Relaxed structures from a DFT study of these cases:
- C on O's site with added H near the interface of amorphous HfO2 on amorphous InGaZn4O7
- C on O's site near the interface of amorphous HfO2 on amorphous InGaZn4O7

They can include metastable forms and reference structures, such as a clean host or a free molecule. Learned potentials proposed many of the starting structures, and made any amorphous part.

A periodic cell (CGa11HHf40In11O156Zn44, charge +5), relaxed in r2SCAN:
264
Lattice="11 0 0 0 11 0 0 0 26.5684" pbc="T T T"
O 4.361 8.512 0.205
O 10.938 7.113 0.61
In 1.609 2.497 0.728
O 2.803 6.468 0.84
O 9.709 9.534 0.881
O 6.766 8.909 0.98
Zn 0.188 10.784 0.982
Zn 7.377 7.068 1.09
Zn 5.901 1.716 1.331
O 6.244 5.512 1.327
O 1.186 4.392 1.382
Zn 2.807 8.403 1.436
In 7.959 10.496 1.575
O 5.14 10.908 1.585
O 1.791 9.947 1.763
O 10.924 1.548 1.93
Zn 4.551 6.071 1.942
Zn 10.23 8.098 2.138
Zn 3.337 0.035 2.228
O 7.809 1.371 2.388
O 2.648 1.889 2.472
O 5.501 3.18 2.522
O 8.969 4.007 2.579
Zn 7.015 4.286 2.64
Zn 1.825 5.672 2.575
Zn 5.514 9.13 2.554
Ga 9.363 2.24 2.695
O 8.604 7.154 2.758
O 4.235 7.758 2.932
O 3.514 5.302 3.528
Zn 1.009 1.613 3.574
O 7.067 9.88 3.629
In 3.848 3.16 3.695
O 0.409 6.313 3.82
In 9.288 5.544 3.933
O 10.293 9.097 4.016
O 4.061 10.627 4.125
Zn 8.207 8.482 4.199
Zn 5.912 0.237 4.438
O 10.044 1.76 4.459
O 7.309 4.963 4.578
Ga 3.716 6.973 4.612
O 2.263 8.34 4.736
Ga 0.47 7.917 4.815
O 1.951 3.107 4.936
Zn 10.118 10.841 4.942
O 5.249 2.096 4.966
O 1.306 0.274 5.149
Ga 2.76 10.049 5.191
Zn 1.174 4.928 5.313
Zn 6.547 3.433 5.37
O 10.232 4.751 5.745
O 5.143 7.444 5.718
O 8.392 7.351 5.775
Zn 9.584 2.919 5.977
O 2.639 5.989 5.99
Zn 6.628 6.192 6.013
Ga 1.702 1.791 6.191
O 8.911 10.528 6.425
O 6.053 10.931 6.522
O 0.295 7.629 6.633
Zn 5.309 9.065 6.738
Zn 4.987 1.621 6.782
O 7.84 2.495 6.786
O 5.435 4.503 6.751
O 3.2 9.532 7.022
Zn 8.278 8.838 7.107
Ga 7.672 0.649 7.194
O 3.118 1.335 7.232
O 0.237 2.381 7.222
In 9.698 6.275 7.231
Zn 2.151 7.53 7.212
Zn 3.783 5.206 7.367
O 0.4 10.531 7.574
O 7.692 5.617 7.82
H 10.989 1.731 7.902
O 6.572 8.619 8.193
C 0.525 9.58 8.176
In 6.683 3.876 8.377
Ga 3.251 10.832 8.364
O 5.414 2.186 8.577
O 3.373 6.881 8.563
O 9.094 7.867 8.628
O 2.621 4.177 8.8
O 10.681 5.271 8.78
Zn 0.72 3.682 8.911
O 7.854 0.456 9.042
Zn 3.557 2.556 9.252
In 7.061 6.814 9.425
Zn 4.293 8.193 9.627
O 4.454 10.124 9.563
O 2.464 0.866 9.699
O 5.459 5.189 9.93
O 10.949 2.271 9.979
In 6.791 9.842 10.003
Zn 9.078 1.611 10.083
In 10.076 8.91 10.072
O 7.662 3.197 10.236
In 3.188 5.624 10.322
Zn 6.229 1.813 10.352
Ga 10.318 5.968 10.415
O 10.397 10.854 10.566
O 0.345 7.456 10.745
Ga 1.009 0.7 10.819
O 5.955 8.019 10.777
O 8.487 6.23 10.892
O 4.332 2.522 11.054
O 3.483 7.501 11.313
O 6.171 0.26 11.396
O 8.434 9.208 11.372
Zn 5.404 4.115 11.503
Zn 8.388 4.394 11.649
In 3.974 10.985 11.578
O 10.505 4.69 11.722
O 1.937 10.224 11.797
Zn 1.787 8.273 11.904
Zn 10.693 2.831 11.96
O 2.487 4.75 12.098
O 9.067 1.701 12.318
Zn 9.306 10.736 12.31
O 1.168 1.708 12.447
Zn 2.882 2.745 12.404
Zn 8.213 7.561 12.452
Ga 4.959 7.84 12.571
Zn 0.755 5.44 13.064
O 4.849 9.635 13.075
Zn 6.447 10.898 13.297
O 3.907 1.097 13.367
O 5.226 4.175 13.362
O 6.554 7.221 13.4
O 8.19 4.233 13.547
O 1.249 7.268 13.454
Zn 1.203 10.934 13.677
O 10.356 10.069 13.786
Zn 3.543 5.177 13.937
O 9.296 6.829 13.925
O 6.644 1.727 14.028
Ga 8.338 2.421 13.956
O 4.021 7.087 14.002
Zn 6.54 5.331 14.086
Zn 10.643 8.163 14.231
O 7.605 9.725 14.254
O 2.914 3.237 14.352
O 10.935 4.324 14.545
Zn 3.975 10.519 14.67
Hf 4.871 2.377 14.766
O 2.275 9.673 14.79
O 9.491 1.655 15.217
Hf 1.197 2.848 15.21
Hf 2.436 7.575 15.227
Hf 9.288 5.347 15.345
O 1.226 0.909 15.435
Hf 6.995 8.087 15.412
Hf 9.105 10.517 15.477
O 2.636 5.638 15.73
O 7.272 6.068 15.739
O 0.54 7.703 15.938
O 4.77 0.737 16.021
O 5.014 3.803 16.14
O 8.157 3.823 16.166
O 8.724 8.504 16.209
O 7.675 0.45 16.59
O 10.594 10.01 16.656
O 5.879 9.012 16.764
O 3.015 8.639 16.918
Hf 1.572 10.273 16.851
O 1.831 3.311 16.953
O 5.075 6.272 17.108
O 9.786 6.001 17.165
Hf 8.749 2.184 17.252
Hf 6.532 4.73 17.428
Hf 3.344 4.795 17.427
Hf 10.367 7.936 17.567
Hf 5.876 0.057 17.651
O 1.953 0.734 18.08
O 10.225 3.508 18.075
Hf 4.451 7.837 18.117
O 10.082 0.997 18.318
O 7.209 2.838 18.311
O 0.858 9.088 18.505
Hf 0.842 2.272 18.601
O 4.895 4.222 18.651
O 2.959 6.365 18.688
O 7.633 5.84 18.763
O 4.703 9.851 18.827
O 8.938 8.613 18.97
O 7.368 0.185 19.065
O 5.09 1.452 19.198
Hf 9.52 5.13 19.232
O 2.261 3.848 19.289
O 0.174 6.692 19.309
Hf 9.219 10.608 19.615
O 5.582 7.436 19.841
Hf 4.128 3.205 20.192
Hf 7.115 1.96 20.32
Hf 1.715 5.592 20.332
Hf 7.637 7.666 20.287
O 8.588 3.586 20.38
Hf 1.07 8.773 20.435
O 0.527 1.939 20.537
Hf 4.338 10.911 20.503
O 2.38 10.283 20.598
O 10.848 4.63 20.823
O 8.875 1.091 20.895
O 8.874 6.341 21
O 10.793 10.266 20.976
O 3.3 1.6 21.138
O 2.528 7.476 21.1
O 5.859 3.362 21.169
O 8.258 9.487 21.287
O 3.456 4.842 21.393
O 6.088 0.496 21.464
Hf 9.915 2.715 21.604
Hf 4.673 7.282 21.715
O 4.698 9.366 21.826
Hf 1.552 0.72 21.866
O 10.915 7.834 22.054
O 6.684 7.911 22.188
O 1.302 5.699 22.508
Hf 10.084 5.879 22.586
O 7.823 2.484 22.741
O 5.735 5.821 22.699
Hf 6.551 9.97 22.691
O 1.535 2.926 22.817
Hf 9.897 9.785 22.856
O 10.773 0.992 23.004
Hf 6.463 3.993 23.035
O 1.415 9.635 22.953
O 10.191 3.853 23.268
Hf 2.747 4.34 23.297
Hf 1.609 7.594 23.355
O 8.213 5.398 23.546
O 3.657 7.341 23.48
O 4.549 3.351 23.627
O 8.247 10.762 23.598
O 2.546 0.76 23.688
O 8.881 8.119 23.745
Hf 7.058 7.028 24.121
O 5.683 0.524 24.267
Hf 0.333 2.391 24.499
O 10.977 6.68 24.54
O 6.065 8.855 24.545
Hf 7.707 1.406 24.637
Hf 4.06 1.719 24.826
O 10.699 9.702 24.803
O 2.465 5.602 24.931
Hf 1.793 10.342 24.916
O 7.06 3.454 25.04
Zn 8.989 4.074 24.974
O 9.453 1.988 25.234
O 2.099 8.356 25.248
O 2.288 2.928 25.309
O 5.559 6.057 25.322
Hf 3.859 7.075 25.509
Hf 9.848 8.068 25.63
O 10.845 4.079 25.726
O 3.602 10.918 25.84
O 8.181 6.994 25.918
O 0.884 0.857 26.021
Hf 5.503 10.091 26.099
Zn 5.793 4.313 26.304
Hf 0.947 5.611 26.3
O 7.141 0.415 26.394
O 4.862 2.582 26.443

A periodic cell (CGa11HHf40In11O156Zn44, charge +7), relaxed in r2SCAN:
264
Lattice="11 0 0 0 11 0 0 0 26.5684" pbc="T T T"
O 4.938 2.645 0.021
O 4.345 8.577 0.208
O 10.954 7.121 0.605
In 1.701 2.49 0.795
O 2.86 6.474 0.834
O 9.773 9.522 0.899
O 6.733 8.867 1.021
Zn 0.263 10.769 1.014
Zn 7.411 7.072 1.109
O 1.219 4.394 1.408
O 6.281 5.485 1.351
O 5.276 0 1.496
Zn 6.005 1.814 1.486
Zn 2.836 8.407 1.486
In 7.975 10.454 1.54
O 1.873 9.985 1.833
O 0.083 1.543 1.981
Zn 4.606 6.113 1.962
Zn 3.466 0.069 2.142
O 7.935 1.386 2.225
Zn 10.312 8.088 2.16
O 2.823 1.932 2.508
O 9.101 3.956 2.604
Zn 7.18 4.379 2.628
Zn 1.962 5.609 2.604
Zn 5.513 9.179 2.621
Ga 9.476 2.179 2.687
O 8.694 7.106 2.789
O 5.826 3.089 2.967
O 4.221 7.731 2.999
Zn 1.175 1.697 3.607
O 3.642 5.237 3.555
O 7.208 9.878 3.569
In 3.971 3.127 3.827
O 0.577 6.306 3.825
In 9.47 5.5 3.907
O 4.324 10.447 3.931
O 10.475 9.045 4.007
Zn 8.307 8.49 4.194
O 10.142 1.627 4.466
Zn 6.098 0.091 4.648
O 7.448 4.901 4.649
Ga 3.82 6.895 4.7
Ga 0.608 7.873 4.87
Zn 10.603 10.77 4.852
O 2.025 3.098 5.016
O 1.626 0.326 5.114
Zn 6.659 3.223 5.126
O 2.413 8.334 5.107
O 5.276 1.846 5.177
Ga 3.072 10.071 5.163
Zn 1.256 4.951 5.427
O 10.311 4.685 5.714
O 5.265 7.364 5.766
O 8.465 7.524 5.842
Zn 9.629 2.869 5.914
Zn 6.817 6.266 5.893
O 2.802 5.896 6.069
Ga 1.748 1.787 6.271
O 7.072 10.452 6.395
O 0.338 7.321 6.597
O 7.913 2.505 6.726
Zn 5.558 8.995 6.789
O 3.988 10.107 6.782
O 10.43 10.179 6.82
Zn 4.698 2.199 6.947
O 5.161 4.107 6.941
O 0.155 2.176 7.232
In 9.649 6.234 7.206
Zn 2.142 7.46 7.19
Zn 8.333 8.959 7.259
Ga 7.347 0.874 7.522
O 2.986 1.562 7.6
Zn 3.815 5.246 7.65
O 1.54 9.897 7.563
H 10.785 1.413 7.706
O 7.591 5.664 7.683
C 0.288 10.164 7.763
In 6.794 3.853 8.294
O 6.626 8.528 8.346
Ga 3.189 10.743 8.337
O 5.932 1.757 8.399
O 10.21 4.858 8.708
O 3.244 6.929 8.693
O 9.235 7.807 8.671
Zn 0.407 3.408 8.913
O 2.218 4.243 8.944
O 8.188 0.16 9.015
O 10.908 10.44 8.962
Zn 3.063 2.595 9.381
In 7.015 6.73 9.454
O 4.412 10.029 9.552
O 5.62 5.09 9.79
Zn 4.299 8.115 9.819
O 2.493 0.677 9.961
O 10.784 1.91 10.087
O 7.767 3.142 10.143
In 6.9 9.784 10.068
Zn 8.855 1.494 10.249
In 10.338 8.701 10.158
Ga 10.131 5.683 10.308
Zn 6.168 2.049 10.378
In 2.339 5.922 10.384
O 0.479 6.929 10.534
Ga 0.837 0.474 10.704
O 4.319 2.482 10.805
O 8.434 6.142 10.936
O 5.984 8.012 10.887
In 4.162 0.21 11.343
O 6.352 0.387 11.285
O 8.64 9.129 11.318
Zn 4.791 4.378 11.371
O 0.667 9.769 11.409
Zn 8.248 4.272 11.624
O 3.44 7.509 11.556
O 10.508 4.461 11.662
O 2.72 4.583 11.922
Zn 10.594 2.615 12.068
Zn 1.896 8.48 12.267
O 1.073 1.394 12.429
O 8.994 1.51 12.415
Zn 2.675 2.613 12.404
Zn 8.213 7.526 12.491
Zn 8.965 10.542 12.62
Ga 5.031 7.994 12.659
O 4.796 9.832 12.824
O 3.883 1.215 13.195
Zn 0.164 5.542 13.152
Zn 6.31 0.117 13.28
O 4.953 4.224 13.316
O 6.561 7.12 13.398
O 8.137 4.153 13.492
O 1.295 7.053 13.513
Zn 3.148 5.019 13.841
O 9.479 6.633 13.783
Zn 0.879 10.876 13.761
Zn 6.465 5.179 13.891
O 7.556 9.868 13.933
O 2.258 9.485 13.986
O 10.216 9.918 14
O 6.534 1.889 14.057
Ga 8.307 2.396 14.169
O 2.587 3.116 14.355
Zn 10.637 8.064 14.361
O 4.466 7.835 14.542
Zn 3.803 10.556 14.503
O 10.78 4.181 14.563
Hf 4.711 2.457 14.716
Hf 2.483 7.745 15.203
O 9.643 1.662 15.302
Hf 0.893 2.627 15.281
Hf 9.149 5.241 15.336
O 1.295 0.656 15.502
Hf 8.784 10.209 15.55
O 2.768 5.773 15.551
O 7.15 5.832 15.628
Hf 6.372 7.743 15.57
O 4.616 0.76 15.9
O 8.356 8.319 16.034
O 8.092 3.626 16.065
O 4.823 3.873 16.13
O 0.612 7.934 16.051
O 7.509 0.533 16.407
O 2.929 9.004 16.791
O 1.647 3.345 16.903
O 5.789 9.211 16.859
O 10.282 9.942 16.863
O 5.294 6.666 17.005
O 9.695 5.995 17.061
Hf 1.317 10.315 17.111
Hf 8.663 2.062 17.316
Hf 3.178 4.788 17.308
Hf 6.469 4.732 17.405
Hf 5.742 0.154 17.559
Hf 10.264 7.885 17.615
O 10.108 3.517 18.085
Hf 4.355 8.028 18.14
O 1.849 0.813 18.205
O 7.165 2.987 18.313
O 10.112 1.027 18.361
O 2.896 6.483 18.399
O 4.777 4.441 18.555
Hf 0.746 2.379 18.683
O 7.564 5.863 18.717
O 0.728 9.076 18.684
O 7.42 0.419 18.859
O 8.816 8.617 18.911
O 4.582 10.001 18.856
O 5.049 1.584 19.177
O 2.203 3.969 19.222
Hf 9.429 5.12 19.229
O 0.064 6.588 19.168
Hf 9.162 10.607 19.612
O 5.474 7.511 19.795
Hf 4.116 3.347 20.135
Hf 7.549 7.683 20.245
Hf 7.075 2.041 20.304
Hf 1.627 5.691 20.277
O 8.526 3.647 20.418
Hf 4.304 0.07 20.527
O 0.472 2.072 20.617
Hf 1.104 8.966 20.616
O 2.341 10.498 20.667
O 10.791 4.7 20.839
O 8.817 1.137 20.855
O 2.538 7.535 20.926
O 8.829 6.403 20.971
O 10.681 10.353 21.022
O 3.285 1.798 21.136
O 5.825 3.473 21.136
O 8.112 9.54 21.174
O 3.422 4.95 21.328
O 6.075 0.575 21.433
Hf 9.807 2.747 21.671
Hf 4.614 7.35 21.713
O 4.664 9.45 21.791
Hf 1.562 0.932 21.948
O 10.895 7.895 22.068
O 6.635 7.934 22.16
O 1.289 5.792 22.458
Hf 10.05 5.92 22.551
Hf 6.521 9.996 22.639
O 7.804 2.546 22.716
O 5.651 5.873 22.723
O 1.571 3.006 22.916
O 1.425 9.67 22.934
Hf 9.878 9.851 22.911
Hf 6.443 4.06 23.024
O 10.782 1.082 23.065
Hf 2.776 4.462 23.249
O 10.18 3.924 23.291
Hf 1.527 7.63 23.444
O 8.166 5.458 23.502
O 3.576 7.397 23.455
O 8.218 10.847 23.499
O 2.63 0.821 23.704
O 4.537 3.435 23.675
O 8.829 8.214 23.762
Hf 7.03 7.087 24.125
O 5.658 0.625 24.311
O 10.934 6.714 24.544
O 6.019 8.902 24.498
Hf 7.693 1.43 24.644
Hf 0.312 2.478 24.585
O 10.713 9.72 24.79
Hf 4.075 1.825 24.925
O 2.424 5.676 24.9
Hf 1.824 10.416 24.913
O 7.051 3.496 25.016
Zn 8.959 4.145 24.974
O 9.431 2.052 25.244
O 2.084 8.427 25.288
O 2.296 2.973 25.421
O 5.547 6.127 25.351
Hf 3.842 7.146 25.515
Hf 9.838 8.099 25.656
O 10.794 4.146 25.764
O 3.59 0.009 25.9
O 8.181 7.001 25.913
O 0.877 0.877 26.027
Hf 5.514 10.145 26.096
O 7.285 0.255 26.269
Zn 5.819 4.376 26.278
Hf 0.961 5.612 26.341

A periodic cell (CGa11HHf40In11O156Zn44, charge +7), relaxed in r2SCAN:
264
Lattice="11 0 0 0 11 0 0 0 26.5684" pbc="T T T"
O 4.947 2.638 0.015
O 4.363 8.576 0.208
O 10.961 7.118 0.606
In 1.715 2.481 0.806
O 2.871 6.474 0.841
O 9.794 9.528 0.891
O 6.781 8.881 0.971
Zn 0.294 10.766 1.034
Zn 7.421 7.072 1.091
O 6.304 5.482 1.333
O 1.228 4.39 1.409
Zn 6.034 1.788 1.454
Zn 2.861 8.404 1.487
In 8.009 10.466 1.534
O 5.277 10.971 1.532
Zn 4.619 6.095 1.92
O 1.889 9.966 1.867
O 0.108 1.539 1.989
Zn 10.279 8.085 2.142
Zn 3.475 0.056 2.176
O 7.957 1.373 2.281
O 2.847 1.921 2.506
O 9.123 3.953 2.604
Zn 7.21 4.375 2.595
Zn 1.973 5.592 2.608
Zn 5.561 9.162 2.584
Ga 9.507 2.175 2.717
O 8.701 7.093 2.793
O 5.856 3.083 2.929
O 4.303 7.72 2.967
O 3.663 5.232 3.54
O 7.237 9.848 3.548
Zn 1.205 1.687 3.625
In 4.014 3.108 3.818
O 0.578 6.282 3.843
In 9.473 5.484 3.928
O 10.453 9.067 4.036
O 4.334 10.465 4
Zn 8.318 8.463 4.213
O 10.18 1.645 4.469
Zn 6.122 0.087 4.585
O 7.461 4.91 4.642
Ga 3.87 6.868 4.641
Ga 0.651 7.888 4.758
O 2.427 8.325 4.905
Zn 10.599 10.795 4.929
O 2.128 3.075 5.018
Zn 6.78 3.171 5.05
O 1.628 0.31 5.106
O 5.352 1.856 5.161
Ga 3.043 10.057 5.155
Zn 1.31 4.872 5.429
O 10.347 4.72 5.743
O 5.268 7.342 5.767
Zn 6.809 6.23 5.917
O 8.513 7.485 5.858
O 2.764 5.983 6.05
Zn 9.773 2.793 6.055
Ga 1.72 1.772 6.312
O 6.908 10.403 6.363
O 0.468 7.504 6.622
O 7.935 2.487 6.67
Zn 5.547 8.949 6.842
Zn 4.69 2.305 6.885
O 5.138 4.191 6.938
O 3.671 9.609 6.91
O 10.231 10.313 6.895
Zn 2.507 7.729 7.064
H 10.921 8.138 7.13
O 0.236 2.217 7.213
In 9.613 6.134 7.224
Zn 8.363 8.979 7.264
Ga 7.248 0.876 7.4
O 3.093 1.466 7.529
Zn 3.704 5.229 7.636
O 1.341 10.206 7.606
O 7.574 5.67 7.738
C 0.094 10.399 7.848
O 5.922 1.797 8.35
In 6.754 3.846 8.292
O 6.729 8.479 8.364
Ga 3.121 10.736 8.361
O 9.575 7.907 8.455
Zn 0.498 3.348 8.748
O 10.3 4.844 8.711
O 3.263 6.952 8.714
O 8.092 0.141 8.875
O 2.324 4.224 8.907
O 10.716 10.579 9.062
Zn 3.162 2.571 9.358
In 6.889 6.669 9.527
O 4.419 10.064 9.531
Zn 9.078 1.553 9.64
O 5.641 5 9.872
Zn 4.237 8.171 9.873
O 2.49 0.718 9.964
O 7.889 3.098 10.046
O 10.836 1.989 10.133
In 6.924 9.772 10.068
In 10.391 8.654 10.178
Ga 10.163 5.605 10.334
Zn 6.336 1.969 10.355
In 2.364 5.893 10.373
O 0.49 6.864 10.598
Ga 0.831 0.474 10.695
O 4.464 2.414 10.74
O 8.45 6.144 10.878
O 5.955 8.036 10.897
In 4.196 0.269 11.335
O 6.398 0.34 11.315
O 8.666 9.114 11.29
O 0.765 9.723 11.332
Zn 4.769 4.257 11.425
Zn 8.257 4.212 11.607
O 3.442 7.475 11.585
O 10.455 4.414 11.716
O 2.697 4.508 11.895
Zn 10.447 2.534 12.071
Zn 1.901 8.451 12.296
O 0.991 1.337 12.438
Zn 2.523 2.592 12.461
Zn 8.21 7.508 12.48
Zn 8.891 10.569 12.597
O 8.934 1.512 12.657
Ga 5.016 8.014 12.683
O 4.754 9.858 12.826
O 3.813 1.251 13.184
Zn 0.136 5.52 13.167
Zn 6.297 0.123 13.328
O 4.893 4.225 13.367
O 6.546 7.118 13.387
O 8.079 4.166 13.479
O 1.309 7.005 13.53
Zn 3.072 5.015 13.832
O 9.464 6.636 13.78
Zn 0.838 10.864 13.786
Zn 6.427 5.182 13.88
O 7.509 9.813 13.941
O 2.216 9.464 14.012
O 10.178 9.894 13.959
O 6.472 1.896 14.101
Ga 8.263 2.416 14.256
O 2.502 3.127 14.38
Zn 10.641 8.054 14.355
Zn 3.746 10.577 14.487
O 10.738 4.194 14.601
O 4.456 7.854 14.555
Hf 4.651 2.468 14.727
Hf 2.472 7.736 15.231
Hf 0.81 2.62 15.33
Hf 9.11 5.249 15.334
O 9.672 1.691 15.413
O 1.298 0.651 15.511
Hf 8.773 10.193 15.531
O 2.768 5.768 15.567
O 7.112 5.829 15.633
Hf 6.362 7.752 15.567
O 4.577 0.749 15.903
O 8.068 3.599 16.044
O 8.355 8.306 16.047
O 0.59 7.876 16.053
O 4.787 3.858 16.167
O 7.498 0.528 16.377
O 2.898 9 16.822
O 10.287 9.925 16.817
O 1.611 3.352 16.93
O 5.784 9.218 16.86
O 5.277 6.683 17.01
O 9.65 5.977 17.077
Hf 1.306 10.335 17.131
Hf 8.665 2.037 17.344
Hf 3.157 4.781 17.314
Hf 6.445 4.742 17.419
Hf 5.733 0.159 17.535
Hf 10.235 7.882 17.602
O 10.085 3.497 18.121
Hf 4.343 8.035 18.148
O 1.863 0.827 18.221
O 7.172 3.025 18.323
O 10.14 0.996 18.364
O 2.881 6.481 18.415
O 4.764 4.465 18.574
Hf 0.744 2.382 18.703
O 7.541 5.883 18.738
O 0.675 9.096 18.694
O 7.45 0.468 18.823
O 8.792 8.635 18.905
O 4.589 10.013 18.853
O 5.055 1.597 19.177
O 2.198 3.968 19.239
Hf 9.411 5.125 19.232
O 0.051 6.588 19.159
Hf 9.165 10.61 19.624
O 5.464 7.523 19.8
Hf 4.112 3.354 20.141
Hf 7.543 7.689 20.24
Hf 7.072 2.059 20.296
Hf 1.626 5.705 20.265
O 8.508 3.669 20.449
Hf 4.304 0.079 20.522
O 0.469 2.08 20.637
Hf 1.098 8.976 20.617
O 2.34 10.503 20.661
O 10.784 4.709 20.841
O 8.813 1.152 20.852
O 2.534 7.549 20.924
O 8.832 6.421 20.969
O 10.684 10.372 21.037
O 3.283 1.802 21.141
O 5.819 3.477 21.145
O 8.118 9.552 21.184
O 3.424 4.964 21.329
O 6.082 0.578 21.42
Hf 9.801 2.756 21.678
Hf 4.612 7.362 21.713
O 4.661 9.464 21.796
Hf 1.562 0.931 21.953
O 10.893 7.907 22.071
O 6.632 7.948 22.16
O 1.29 5.803 22.455
Hf 10.055 5.924 22.541
Hf 6.518 10.011 22.641
O 7.803 2.547 22.732
O 5.654 5.885 22.721
O 1.577 3.012 22.929
O 1.439 9.677 22.934
Hf 9.873 9.862 22.916
Hf 6.446 4.071 23.021
O 10.784 1.084 23.079
Hf 2.778 4.474 23.243
O 10.183 3.928 23.299
Hf 1.526 7.641 23.443
O 8.168 5.465 23.489
O 3.574 7.402 23.455
O 8.215 10.85 23.521
O 2.634 0.825 23.708
O 4.54 3.446 23.682
O 8.827 8.22 23.767
Hf 7.033 7.092 24.118
O 5.663 0.624 24.305
O 10.942 6.714 24.543
O 6.022 8.908 24.503
Hf 7.695 1.452 24.646
Hf 0.316 2.48 24.594
O 10.722 9.712 24.784
Hf 4.076 1.829 24.92
O 2.432 5.676 24.905
Hf 1.831 10.418 24.914
O 7.06 3.512 25.016
Zn 8.964 4.164 24.976
O 9.434 2.054 25.254
O 5.55 6.131 25.348
O 2.09 8.429 25.293
O 2.298 2.968 25.435
Hf 3.847 7.151 25.509
Hf 9.846 8.092 25.647
O 10.794 4.151 25.769
O 3.601 0.009 25.904
O 8.199 6.976 25.901
O 0.883 0.868 26.033
Hf 5.522 10.151 26.093
O 7.25 0.329 26.312
Zn 5.819 4.374 26.27
Hf 0.968 5.608 26.343
